According to r²SCAN, CuZn₂GaS₄ in I4̄ has a density of 4.27 g/cm³, an energy above competing phases of 5 meV/atom and a cohesive energy of 3.53 eV/atom.

According to r²SCAN, ThHfN3 in Pbam has a computed band gap of 1.05 eV.